formula, symmetry, system, method, remark, result
the gas-phase reaction Mo(N(CH3)2)4 + Si(NH2)4 → Mo(NHSi(NH2)3)(N(CH3)2)3 + HN(CH3)2, -, second reactant: a molecular model of an amino group; surface modeled: silicon nitride, transition-state theory with Eckart tunneling on PBE0-D3(BJ)//ωB97X-D3(BJ), "not checked against measurements; another of the model's groups binds in the highest saddle, which may lie too low", log₁₀[k∞(100 °C)/(cm³ molec⁻¹ s⁻¹)] -21.8; log₁₀[k∞(200 °C)/(cm³ molec⁻¹ s⁻¹)] -20.6; log₁₀[k∞(300 °C)/(cm³ molec⁻¹ s⁻¹)] -19.8; log₁₀[k∞(400 °C)/(cm³ molec⁻¹ s⁻¹)] -19.2
beta-Si3N4, P63/m, "Si on N's site next to interstitial H, on the N site with 3 Si neighbours at a mean 1.74 Å, net spin 1 μB at charge +1 and 0 μB at charge 0", HSE, one charge is never the lowest (negative U), (+/0) defect level above the top of the valence band 1.37 eV; (+/0) defect level below the bottom of the conduction band 4.40 eV
GaInZnO₄, "R3m, no. 160", "In-site Ta, ordered approximant, net defect charge +2 e, 1×10²⁶ defects/m³, e-ph scattering omitted", r2SCAN + T-matrix and Boltzmann transport, "this method missed its lab check on dopants that give free carriers; the defect's scattering is probably a little low; the real, disordered material conducts heat much less well", lattice thermal conductivity along the c axis at 300 K 14.9 W m⁻¹ K⁻¹
bare InP(110), -, "C atom (bonded to 3 H and Si; one of 6 alike) of intact adsorbed SiMe3(NHSiMe3), coverage 0.68 per nm²", PBEsol ΔSCF on r2SCAN+rVV10 geometries, not checked against measurements, core-level C 1s binding-energy shift (relative to C bonded to 3 H and Si in gaseous SiMe3(NHSiMe3)) -0.01 eV
initially clean GaAs(110) surface with Cl added to a coverage of 1.5 × 10¹⁴ cm⁻², -, "recoil ejection of Cl from the surface, PKA: outermost Cl with 1 Cl–Ga bond to the surface, E_PKA = 4.538 eV, direction: outward normal, cell: 1.35 nm², temperature: 0 K, one trajectory", r2SCAN molecular dynamics, -, local magnetic moment in the atomic spheres of the Cl at 10.45 fs 0.00 Bohr magnetons; local magnetic moment in the atomic spheres of the Cl at 22.91 fs 0.00 Bohr magnetons; local magnetic moment in the atomic spheres of the Cl at 37.57 fs 0.00 Bohr magnetons; local magnetic moment in the atomic spheres of the Cl at 55.09 fs 0.00 Bohr magnetons; local magnetic moment in the atomic spheres of the Cl at 72.19 fs 0.34 Bohr magnetons; local magnetic moment in the atomic spheres of the Cl at 99.52 fs 0.41 Bohr magnetons
gaseous Nb(OH)2, -, name: dihydroxoniobium, binary-encounter-Bethe (BEB) theory on G0W0 levels//ωB97X-D3(BJ), not checked against measurements, Maxwellian EII rate coefficient at kT_e = 2 eV 1.1e-15 m³/s; Maxwellian EII rate coefficient at kT_e = 3 eV 5.4e-15 m³/s; Maxwellian EII rate coefficient at kT_e = 5 eV 2.4e-14 m³/s; Maxwellian EII rate coefficient at kT_e = 10 eV 9.1e-14 m³/s
Mo at the Σ9 (221)[1-10] symmetric tilt grain boundary in fcc Ir, -, "substituting for Ir, 2.25 solute atoms per nm²", r2SCAN + Landauer transport, this method missed its lab check on pure metals' clean boundaries; may not be converged, excess specific resistance relative to the clean boundary 0.112 fΩ m²; RA 0.746 fΩ m²; average probability of electron reflection 59.4 %; Landauer conductance per unit area 0.7958 ×10¹⁵ S/m²
theta-Al₂O₃, -, "complex formed by a H interstitial defect and O-site N, charge -1, spin 1/2, on the O site with 3 Al at a mean 1.83 Å, about Cs symmetry, nucleus: Al with 6 O at 1.78 to 2.03 Å, 4.69 Å from the atom with the most spin", HSE, this charge is never the stable one; the isotropic part lacks core polarization, aluminum-27 A-tensor principal value closest to zero 72.6 MHz; intermediate-magnitude principal component of A(²⁷Al) 72.6 MHz; largest-magnitude principal value of the ²⁷Al hyperfine tensor 80.2 MHz
gaseous Mg(NMe2)(OH), -, name: (dimethylamido)(hydroxo)magnesium, G0W0@ωB97X-D3(BJ)//ωB97X-D3(BJ), -, "negative of the energy of occupied level 1 relative to vacuum, counted from the highest, degenerate levels grouped 7.8 eV"
sinoite (Si₂N₂O), -, "complex formed by Si-site P and Si-site B, minimum-energy configuration at every charge state", HSE, the pair may not be bound; not checked against measurements, "ΔE^f (q = -2, EF = Ev, hydrostatic, ΔV/V0 = -1.5%) 11 meV; ΔE^f (q = -2, EF = Ev, hydrostatic, ΔV/V0 = +1.5%) 12 meV; E_form(ε_biax = -2%) − E_form(ε_biax = 0), (001) plane, q = -2, EF = EV 185 meV; E_form(ε_biax = +2%) − E_form(ε_biax = 0), (001) plane, q = -2, EF = EV -31 meV; ΔEf (q = -2, EF = E_VBM) at -1% strain under uniaxial stress along [100] -4 meV; ΔEf (q = -2, EF = E_VBM) at +1% strain under uniaxial stress along [100] -2 meV"
monoclinic ZrO₂, "P2₁/c, no. 14", "O-site C, at the O site with 3 Zr neighbors (average distance 2.09 Å), spin moment 1 μB in the +3 charge state and 2 μB in the +2 charge state", HISS, it has rearranged away from the named sites; one charge is never the lowest (negative U); the spin is unsure; one vibration describes it poorly; such values missed their lab check, "Huang–Rhys factor for lattice relaxation after the charge-state change +2 → +3, evaluated in charge state +3 26; effective harmonic phonon energy of the q = +3 potential energy curve in the +3/+2 configuration coordinate diagram 85 meV; effective harmonic phonon energy of the q = +2 potential energy curve in the +3/+2 configuration coordinate diagram 34 meV"
wurtzite AlN with Ga on 4.17% of the cation sites and Gd on 4.17% of the cation sites, -, "stress-free, one quasi-random Al44Ga2Gd2N48 cell, uniform polarization reversal through the layered hexagonal structure", r²SCAN, the same calculation in r2SCAN+rVV10 missed its lab check; real films switch at far lower fields, "intrinsic coercive field from the maximum slope of the switching path, forward 32.8 MV/cm; homogeneous-switching coercive field from the path's steepest slope, backward 33.0 MV/cm"
reaction AlH(CH₃)₂* → AlH(CH₃)* + CH₃* on the Al/Ni termination of NiAl(110) precovered by acac at 2.4 per nm², -, "1.64 nm² cell, acac: acetylacetonate", harmonic transition-state theory on r2SCAN+rVV10//rev-vdW-DF2, the same calculation in rev-vdW-DF2 missed its lab check on clean surfaces' barriers, "lg(k_rev/s⁻¹) at 300 °C, site-normalised, unit coverages 5.4; log10 of the reactive sticking coefficient at 300 °C, neglecting site blocking by the layer 0.0"
Si–Si bond oxidation by H₂O₂ in water (Si(OH)₃-Si(GeH₃)₃ cluster model of SiGe), -, "microsolvated by 3 additional H2O, c(etchant) = 1 mol/L, oxidation in multiple steps", r2SCAN-D4/SMD//B3LYP-D4, this method missed its lab check, "effective activation Gibbs energy at 25 °C (maximum rise above the lowest preceding minimum, reactants included) 54.1 kJ/mol; log10 k (Eyring, per bond, k in s⁻¹, 25 °C, 1 M etchant) 3.3"
Nb4 cluster on Mo(110), -, not reacted with the substrate, r2SCAN+rVV10, this method missed its lab check, energy of the non-flat (heaped or upright) geometry referenced to the flat-lying geometry 2.78 eV
the aqueous cleavage of the Si-Ge bond of SiH(GeH3)(OH)-GeH3 (a cluster model of SiGe) by F⁻ with NH4⁺, -, "3 further explicit waters, etchant at 1 mol/L, its parts already together, associative path", LC-ωPBE-D3(BJ)/SMD//B3LYP-D4, this method missed its lab check, "Gibbs free energy of the reactant complex relative to the separated reactants at 25 °C 18.2 kJ/mol; ΔG for forming the first intermediate, an adduct, from the separate reactants at 25 °C 35.2 kJ/mol; G(TS2) − G(separated reactants) for the Si–Ge bond-breaking step at 25 °C 67.1 kJ/mol; G_rel of intermediate 2 after bond scission and attachment of a new group to the center (25 °C, reference: separated reactants) 54.0 kJ/mol; TS3 free energy referenced to the free reactants (H transfer, 25 °C) 49.0 kJ/mol; Gibbs free energy of the product complex relative to the separated reactants at 25 °C -49.2 kJ/mol"
"GaN(0001), with OH on three in four of the top Ga atoms and H2O on the rest", -, "reaction O-H* + AlMe3 → O-AlMe2* + CH4 (first ligand exchange), 1.05 nm² cell", r2SCAN+rVV10, this method missed its lab check on barriers; the polar slab has an unscreened field, ΔETS with reactants at infinite separation as reference -1.03 eV; reverse barrier from the adsorbed products 2.04 eV
hexagonal La₂O₃, "P3̄m1, no. 164", "La-site Bi, charge -2, atom: Bi with 4 O at 2.34 to 2.48 Å, part of the defect", HSE06 ΔSCF on r2SCAN geometries, "such values missed their lab check, which had only other elements; metastable, as the same atoms form a lower defect; the frozen core may make Bi's shifts too large", ΔEB(Bi 4f) relative to Bi_La (q = 0) -1.79 eV
hydroxylated α-cristobalite SiO₂(101) with 4.9 single silanols per nm², -, "reaction O-InEt2* + O3 → O-InEt(OOOEt)* (oxidant's insertion; following O-H* + InEt3 → O-InEt2* + C2H6; the grafted In is bonded to one O and one OH of the surface), 1.63 nm² slab cell", RPBE//r2SCAN+rVV10, not checked against measurements, "ΔE_rxn from the separated reactants to the product -2.21 eV; energy change from the separated reactants to the product, at the best site located -2.40 eV"
transition state for the gas-phase protolysis reaction GeCl₃NH₂ + NH₃ → GeCl₂(NH₂)₂ + HCl, -, singlet PES, ωB97X-D3(BJ), -, r(Ge–Cl) for the bond being broken 3.18 Å; Mayer bond order of the breaking Ge–Cl bond 0.20; r(H–N) for the bond being broken 1.14 Å; Mayer bond order of the breaking H–N bond 0.64; Ge-N distance (forming bond) 1.91 Å; Mayer bond order of the forming Ge-N bond 0.84
AlSb, "F4̄3m, no. 216", "Cu substituting for Al at the Al core of a 30° Shockley partial, Burgers vector 1/6⟨112⟩, line along ⟨110⟩, glide plane (111), core structure: glide set, with its core atoms paired along the line, one defect per 17.5 Å of line", r²SCAN, not checked against measurements, "core-site defect level (0/-2) above bulk Ev 0.95 eV; charge transition level ε(+1/0) in the bulk, relative to the VBM 0.01 eV; charge transition level ε(0/-1) in the bulk, relative to the VBM 0.18 eV; charge transition level ε(-1/-2) in the bulk, relative to the VBM 0.51 eV"
third transition state in the aqueous cleavage of the Si-O bond of Si(OH)3-OH by H3PO4, -, "4 further explicit waters, etchant at 1 mol/L, associative path; at this point: Si-O breaks", ωB97M-V/SMD//B3LYP-D4, -, Si-O WBO (bond to leaving group) 0.22; IAO atomic charge at the Si centre 1.90 e; IAO charge on the leaving O -0.73 e
amorphous ternary oxide containing indium and gallium in a mole ratio of 1 to 5, -, "O atom (bonded to 3 Ga; 3.07 Å from the defect) at interstitial H (charge -1; as a hydroxyl; nearest metals Ga at 2.4 Å, Ga at 2.6 Å, Ga at 2.7 Å, Ga at 2.7 Å and Ga at 2.8 Å)", r²SCAN, "not checked against measurements; a learned potential made the glass; metals trap two of the electrons, and in HSE06 such forms are almost never as stable as charge +1; without the cell's charged background, about 0.2 eV higher per unit of positive charge; with the core hole its sign may differ", initial-state O 1s core-level shift (CLS) from the mean O binding energy in the defect-free film 0.07 eV; initial-state oxygen 1s core-electron binding energy minus that of the same atom without the defect -0.12 eV
"thermal ALD of Mo₅Si₃ on Si-terminated Mo₅Si₃(110) using MoO₂Br₂, SiH₄ and H₂ in sequence", -, "doses: 10 Pa for 2 s then 100 Pa for 10 s then 100 Pa for 10 s, with 5 s purges", a mean-field microkinetic model on RPBE//rev-vdW-DF2 (worse than guessing on published processes), "this model missed its lab check; some by-products' volatility is assumed; saturation is unsure, as dense layers rebuild the surface; no growth of Mo5Si3, with solid SiO2 favoured; that may be false, as this functional puts deposition too far uphill", "net GPC (Mo, 400 °C) 0.036 atoms/nm²; net GPC (Si, 400 °C) 0.073 atoms/nm²"
a shorted capacitor of polar (Pca21) Hf0.5Zr0.5O2 (001) between Mo(001) electrodes, -, "8 cation planes thick, ordered alloy, bcc Mo strained to fit the film, abrupt single-domain model, polarization counted from cubic fluorite", TASK on r2SCAN+rVV10 geometries, the same calculation in r2SCAN+rVV10 missed its lab check; the electrode is strained by up to 5.6%; includes any change in the interface's bonding, ferroelectric modulation of the electron barrier height (polarisation away from minus towards the electrode) -0.48 eV
"Nb/1H-MoTe₂ free-standing monolayer with one Te2 double vacancy, both Te atoms of a column removed (one Nb atom)", -, in its adsorbed configuration, r2SCAN+rVV10, -, Nb Bader charge 0.66 e; Hirshfeld magnetic moment of Nb 0.03 Bohr magnetons; total magnetic moment 1 Bohr magnetons; d_min(Nb–Mo) 2.50 Å
monoclinic HfO2, P21/c, "Y on Hf's site next to Zr on Hf's site, charge 0, spin 1/2, about C1 symmetry, nucleus: Hf with 7 O at 2.04 to 2.21 Å, 2.14 Å from the atom with the most spin", DD-PBE0 on HSE06 geometries, the isotropic part lacks core polarization, ¹⁷⁷Hf isotropic hyperfine parameter a_iso -17.5 MHz; dipolar ¹⁷⁷Hf hyperfine coupling constant T (A∥ = a_iso + 2T) -0.74 MHz
Rh(100) with adsorbed BH, -, -, optB88-vdW//rev-vdW-DF2, "the same calculation in rev-vdW-DF2 missed its lab check; some starts fell apart, so it may be short-lived", formation energy ΔEf with respect to gaseous BH₃ and H₂ -2.24 eV
an intermediate of the gas-phase oxidative addition Rh(EtCp) + SiH2Cl2 → RhH(SiHCl2)(EtCp), -, "triplet, with both the old and the new bonds", ωB97X-D3(BJ), -, Si–H distance (bond broken in the reaction) 1.88 Å; Mayer bond order (MBO) of the Si–H bond cleaved during the reaction 0.34; Rh–Si separation for the bond created by the reaction 2.29 Å; Mayer bond order (MBO) of the Rh–Si bond created during the reaction 0.87; Rh–H separation for the bond created by the reaction 1.61 Å; Mayer bond order (MBO) of the Rh–H bond created during the reaction 0.64
a Si vacancy near the interface of SiO2 on Si(001) (model 3), -, "4.9 Å into the Si from interface 1, at a site bonded to 4 Si", r²SCAN, one site in one model; a nearby site is lower; a lower state of another sort isn't counted; a broken-symmetry spin state; the same calculation in HSE06 missed its lab check, "Et − Ev (0/-1), Si 0.68 eV"
a (001) superlattice of anatase TiO2 and HfO2, -, "5 and 1 cation planes in turn, stress-free, space group C2", HSE06 on r2SCAN+rVV10 geometries, not checked against measurements, computed bandgap energy 3.60 eV
amorphous In-Ga-Zn-O (In:Ga:Zn = 2:3:1), -, "Ga atom (neighbours O at 1.81, 1.83, 1.83 and 1.84 Å; nearest metal In at 2.94 Å; 3.94 Å from the defect) at an O vacancy (charge +2; the missing O was bonded to 1 In and 2 Ga; nearest metals Ga at 2.2 Å, In at 2.2 Å, Ga at 2.8 Å, Zn at 3.0 Å and In at 3.1 Å)", r2SCAN ΔSCF, "not checked against measurements; a learned potential made the glass; without the cell's charged background, about 0.2 eV higher per unit of positive charge", Ga 2p core-level binding energy shift relative to the Ga average in the defect-free film -0.21 eV